Calculated properties

optB88-vdW predicts that InAg (Pm3̄m) has a cell volume per atom of 22 Å3/atom.

GGA-PBE predicts that NiTe (P6₃/mmc) has a DOS near EF (about ±0.2 eV) of 0.586 states/eV per atom.

r²SCAN predicts that Eu6AgIn (P-6m2) has a net spin moment of 5.8 μB per atom.

DFT-LDA predicts that Sc2GaP3 (P-6m2) has a cell volume per atom of 17 Å3/atom.

GGA-PBEsol gives GaIn₂Ag₉ (P2/m) a ρ_calc of 10.16 g/cc, a mean distance to the closest neighbouring atom of 2.840 Å, a unit cell dimension a of 5.792 Å, a lattice constant b of 4.152 Å, a c-axis lattice parameter of 9.063 Å and a β angle of the conventional unit cell of 107.8 deg.

GW (G₀W₀@LDA) predicts that K₃TeF (Pm3̄m) has a theoretical min. direct gap of 3.990 eV.

HSE06@PBE predicts that Ga₃AlCdMgS₈ (R3m) has a theoretical band gap of 2.4 eV.

GGA-PBEsol gives WNbC (R3m) (on the lattice of WMoC) a DOS near EF (about ±0.2 eV) of 0.572 states/eV per atom, a mean Fermi velocity ⟨vF⟩ of 5.491 10⁵ m/s, a direction-averaged Drude plasma frequency of 6.429 eV, a Drude ħω_p (ab-plane component) of 6.534 eV, a Drude ħω_p (c-axis component) of 6.212 eV and a directionally averaged resistivity–mean free path product of 7.214 10⁻¹⁶ Ω m².

revTPSS gives Co₂Ti₂GeSi (Pmn2₁) a DOS near EF (about ±0.4 eV) of 0.779 states/eV per atom.

rigid-ion Morse (force field) gives tetragonal ZrO₂ (remark: doubtful) a frequency of the lowest Γ-point optical mode (negative values denote imaginary frequencies) of 436.3 cm⁻¹.

GGA-PBE predicts that orthorhombic perovskite PbBaO₃ (under uniaxial strain of -1% in the [100] direction) (remark: doubtful: the gap is so narrow that the bands may be inverted) has a CBM effective mass of 0.68 m_e.

HSE06@PBE predicts that cubic perovskite CdCsF₃ has a theoretical min. direct gap of 6.338 eV.